Simulation summary

formula  space group  system  method  remark  result
α-cristobalite SiO$_{2}$(101) surface with 4.9 single silanol groups per nm²  -  band of the antisymmetric Si-C stretch of CH3 bonded to Si (mixed with the rock of CH3 bonded to Si; 2 modes per cell) at the reacting site before the step O-SiMe3* + AlCl3 → O-AlCl2* + SiMe3Cl (earlier: SiMe3(NMe2) binds at O-H and loses NMe2 as HNMe2), computational cell 1.6 nm² in area  rev-vdW-DF2  such values missed their lab check in r2SCAN+rVV10; less sure, as it couples to atoms that were held  intensity-weighted mean harmonic frequency 676 cm^-1
CH$_{2}$CCHNH$_{2}$ on the Al/Cu-terminated (101) facet of the θ phase of CuAl$_{2}$  -  -  rev-vdW-DF2  -  change in zero-point vibrational energy (ZPVE) upon adsorption 0.07 eV; net adsorbate charge (Bader partitioning of the electron density) -1.49 e; adsorption-induced work function change at a coverage of one adsorbate per 1.41 nm² -0.68 eV; highest-frequency harmonic mode of the adsorbate 3389 cm^-1
amorphous In-Zn oxide (In:Zn = 5:1)  -  In atom (bonded to 5 O; to 6 O without the defect; 2.35 Å from the defect) at an O vacancy holding one H (charge +1; as H on metal; the missing O was bonded to 3 In; nearest metals In at 2.0 Å, In at 2.3 Å, In at 2.3 Å, Zn at 3.0 Å and In at 3.4 Å)  HSE06 on r²SCAN geometries  such values missed their lab check, which had only other elements; a learned potential made the glass  ¹¹⁵In quadrupolar coupling constant C_Q -322 MHz
an extra Sc atom in amorphous sp²-bonded BN  -  charge +1, Fermi level at mid-gap, mean over cells' lowest sites  PBEsol on r²SCAN geometries  not checked against measurements; the glass is a bond-switching model; the guest binds to a flaw of the glass in some cells; an electronic state is unsure; the glass settled further in some cells  solution energy referenced to bulk Sc -3.77 eV; solution energy with a gas-phase Sc atom as reference -8.30 eV
β-Ga2O3  C2/m  Au on Ga's site, charge +1, spin 1/2, on the Ga site with 6 O at a mean 2.00 Å, about C1 symmetry  DD-PBE0 on HSE06 geometries  -  net unpaired spin on all gold atoms combined 0.40 electrons; net unpaired spin on all gallium atoms combined 0.00 electrons; net unpaired spin on all oxygen atoms combined 0.60 electrons
wurtzite-structure AlN containing 25 at.% strontium and 25 at.% zirconium relative to total cations  -  stress-free, one Al$_{24}$Sr$_{12}$Zr$_{12}$N$_{48}$ SQS, homogeneous ferroelectric reversal along the path through the layered-hexagonal nonpolar reference  HSE06 on r²SCAN+rVV10 geometries  -  calculated bandgap energy (at the transition state) 1.88 eV
amorphous InGaO_x (In/Ga = 1/1)  -  O atom (neighbours Ga at 1.84 Å (which has 4 O), Ga at 1.88 Å (3 O), In at 2.17 Å (6 O); 2.49 Å from the defect) at an O vacancy (charge 0; the missing O was bonded to 1 In and 2 Ga; nearest metals Ga at 1.5 Å, In at 1.6 Å, Ga at 2.6 Å, Ga at 3.3 Å and In at 3.4 Å)  LAK on r²SCAN geometries  such values missed their lab check; a learned potential made the glass  NQCC C_Q for ¹⁷O 5.72 MHz; asymmetry parameter of the nuclear quadrupole interaction 0.12
hydroxylated m-HfO$_{2}$($\bar{1}$11) slab with 2.3 singly coordinated and 2.3 bridge-bonded OH groups per nm² of surface  -  C atom (in C3NiO3; bonded to O and Ni, and to Hf of the surface) of the adsorbed product of the step Ni(CO)4 → Ni(CO)3* + CO, at a coverage of 0.76/nm²  r²SCAN+rVV10  the product may have lower forms  d(C–O) 1.15 Å; d(C–Ni) 1.76 Å; C–Hf(surf) bond length 2.90 Å; height above the topmost non-hydrogen atom of the adsorbate-free surface 1.2 Å
monoclinic Al$_{7}$BN$_{8}$  No. 8  $\mathrm{Pt_{Al}}$, alloy with ordered site occupancy, 4b crystallographic site with 4 adjacent nitrogen atoms, 1.90 Å away on average  G₀W₀@r²SCAN + r²SCAN relaxation energies  spin-orbit coupling matters here, and is left out; less sure for a partly filled d or f shell; an unsure finite-size correction; the host's gap may be too narrow; not converged with the cell's size; not checked against measurements  (−2/−3) charge transition level above the VBM 3.74 eV
the transition state of the gas-phase ligand exchange Ti(CH3)Br3 + Al(CH3)3 → Ti(CH3)2Br2 + Al(CH3)2Br  -  singlet path, step 2 of 2  ωB97X-D3(BJ)  -  Ti-Br internuclear distance for the bond broken in going from reactants to products 2.83 Å; Mayer bond order of the reaction's scissile Ti–Br bond 0.36; Al-C internuclear distance for the bond broken in going from reactants to products 2.48 Å; Mayer bond order of the reaction's scissile Al–C bond 0.23; Ti-C internuclear distance for the bond formed in going from reactants to products 2.13 Å; bond order (Mayer) of the Ti–C bond formed on going from reactants to products 0.98
grain boundary diffusion of Co along the Σ5 (310)[001] symmetric tilt grain boundary in fcc Cu  -  -  PBEsol  the same calculation in r2SCAN missed its lab check  migration energy of the substitutional cobalt–copper vacancy complex along [001] 0.67 eV; migration energy of the substitutional cobalt–copper vacancy complex along [1$\bar{3}$0] 0.83 eV; Co interstitial/interstitialcy migration energy, [001] direction 0.52 eV; Co interstitial/interstitialcy migration energy, [1$\bar{3}$0] direction 1.00 eV
wurtzite Al0.75Sc0.25N with Zn on 4.17% of the cation sites and Zr on 4.17% of the cation sites  -  stress-free, one quasi-random Al32Sc12Zr2Zn2N48 cell, lowest unconstrained path found for polarization reversal in 48 formula units  r²SCAN  not checked against measurements  polarisation switching barrier 65.9 meV per formula unit
gaseous MnCp(CO)2(PF3)  -  name: dicarbonyl(cyclopentadienyl)(trifluorophosphine)manganese  G0W0@ωB97X-D3(BJ)//ωB97X-D3(BJ)  not checked against measurements  E$_{B}$ of occupied level 25 (numbered from the HOMO, degenerate levels grouped) 34.1 eV; E$_{B}$ of occupied level 26 (numbered from the HOMO, degenerate levels grouped) 38.0 eV; E$_{B}$ of occupied level 27 (numbered from the HOMO, degenerate levels grouped) 39.4 eV
diamond cubic Si  Fd-3m  C on Si's site next to interstitial Na, net spin 0 μB at charge +1 and 1 μB at charge 0  HSE06 + one-dimensional multiphonon theory  one charge is never the lowest (negative U); the pair isn't bound at some charges; one vibration describes it poorly; from an extrapolated curve; other routes probably dominate; such values missed their lab check badly, and real capture can be far faster  electron capture cross-section σ$_{n}$ at 300 K via direct multiphonon emission, defect charge q = +1 before capture 7.3e-19 cm²; electron capture cross-section σ$_{n}$ at 150 K via direct multiphonon emission, defect charge q = +1 before capture 6e-24 cm²; electron capture cross-section σ$_{n}$ at 450 K via direct multiphonon emission, defect charge q = +1 before capture 3.1e-17 cm²; direct multiphonon rate coefficient for electron capture at T = 300 K into the defect with initial charge q = +1 1.5e-11 cm³/s; local Arrhenius activation energy of the electron-capture cross-section σ$_{n}$ at about 300 K, trap charge +1 before capture 0.30 eV
tetragonal molybdenum disilicide  No. 139  $\mathrm{Fe_{Si}}$, rich limits from the elemental reference phases or the onset of spontaneous vacancy formation, neglecting secondary compound phases  optB86b-vdW on r²SCAN geometries  not checked against measurements; may not be converged with the cell's size  dissolution energy of Fe from bulk Fe (Mo-rich) 1.31 eV; dissolution energy of Fe from bulk Fe (Si-rich) 2.00 eV
Ni(CH2CHCH) adsorbed on Al/Ni-terminated NiAl(110) precovered with 6.4 Al(CH3) per nm²  -  0.94 nm² cell  rev-vdW-DF2  the layer rearranges into a higher form than its reference, and a lower one may exist; an adsorbed state may be short-lived  Ni-C bond length of the adsorbed species 2.04 Å
amorphous oxide with a metal composition of In:Ga:Zn = 2:1:3  -  In atom (bonded to 6 O; 2.81 Å from the defect) at interstitial H (charge +1; as a hydroxyl; nearest metals Zn at 2.6 Å, Ga at 2.8 Å, In at 2.8 Å, In at 2.8 Å and Ga at 2.9 Å)  HSE06 on r²SCAN geometries  such values missed their lab check, which had only other elements; a learned potential made the glass; includes a lasting rearrangement of the glass  ¹¹⁵In quadrupolar coupling constant C_Q 175 MHz
a shorted capacitor of tetragonal (P4mm) PbZr0.5Ti0.5O3 (001) between TiC(001) electrodes  -  17 cation planes thick, ending in PbO, ordered alloy, rock-salt TiC strained to fit the film, abrupt single-domain model, planes counted from the interface that the polarization points away from  r²SCAN+rVV10  not checked against measurements; the electrode is strained by up to 7.7%  out-of-plane component of the cation–anion relative polar displacement for cation layer 7 0.41 Å; out-of-plane component of the cation–anion relative polar displacement for cation layer 8 0.31 Å; out-of-plane component of the cation–anion relative polar displacement for cation layer 9 0.41 Å; out-of-plane component of the cation–anion relative polar displacement for cation layer 10 0.31 Å; out-of-plane component of the cation–anion relative polar displacement for cation layer 11 0.41 Å; out-of-plane component of the cation–anion relative polar displacement for cation layer 12 0.31 Å
Al  Fm-3m  randomly placed F atoms on Al sites, 5.8 per 100 lattice sites  PBEsol  many defects may have changed form on relaxing  density 2.69 g/cm3; ΔV/V$_{0}$ vs. the defect-free crystal with equal site count (uncertainty ≥ 0.5 percentage points) 0.9 %
a free-standing (001) film of 6 cation layers cut from polar orthorhombic (Pca21) Hf0.5Zr0.5O2  -  polar axis c, Hf and Zr in alternate planes, with 1 × (O²⁻ added on the positive face and O²⁻ taken off on the negative face) per 26 Å² cell, faces named by its polarization as cut  r²SCAN+rVV10  not checked against measurements; the film left that phase as it relaxed, and what it became depends on the search; rough, as the bare film leaves this phase  reaction energy ΔE$_{r}$ for placing charges on the bare slab's two surfaces (per pair, exothermic if negative) 0.000 eV
OH-terminated amorphous InGaZnO$_{4}$ (6.9 OH nm⁻²)  -  surface O atom (bonded to Zn and Ga, and to Ga of the adsorbate; 0.5 Å below the adsorbate-free surface's top heavy atom) beside intact adsorbed Ga(NMe2)3, at a coverage of 0.86/nm²  PBEsol ΔSCF on r²SCAN+rVV10 geometries  its lab check passed, but had no case like this; one small patch, and a learned potential made the glass; the surface is metastable, as it has a lower form; a bond of the surface opens  O 1s binding energy (referenced to the vacuum level of the adsorbate-free surface, calibrated to one measured line) 535.21 eV; oxygen 1s core-electron binding energy shift (ΔCEBE) from the same level in the substrate 0.57 eV
gaseous AlMe3(PH3)  -  name: trimethyl(phosphine)aluminium  binary-encounter-Bethe (BEB) theory on G0W0 levels//ωB97X-D3(BJ)  this method missed its lab check  peak total electron-impact ionisation cross-section 18.8 Å²
amorphous In-Ga-Zn oxide (In:Ga:Zn = 1:2:1)  -  O atom (bonded to 1 In, 1 Ga and 1 Zn; 3.09 Å from the defect) at interstitial H (charge -1; as H on metal; nearest metals In at 1.7 Å, Ga at 2.5 Å, Ga at 3.1 Å, Ga at 3.1 Å and In at 3.2 Å)  r²SCAN  such values missed their lab check; a learned potential made the glass; usually not the lowest form at this charge  NQCC C_Q for ¹⁷O -4.28 MHz; asymmetry parameter of the nuclear quadrupole interaction 0.87
amorphous InGaO_x (In/Ga = 3/1)  -  O atom (bonded to 4 In; 3.26 Å from the defect) at an O vacancy (charge 0; the missing O was bonded to 4 In; nearest metals In at 1.5 Å, In at 2.2 Å, In at 2.2 Å, In at 2.5 Å and In at 3.7 Å)  r²SCAN  not checked against measurements; a learned potential made the glass; with the core hole its sign may differ  O 1s binding energy shift in the initial-state approximation, relative to the O mean in the pristine film -0.09 eV; initial-state chemical shift of the O 1s XPS binding energy from the same atom's defect-free value 0.16 eV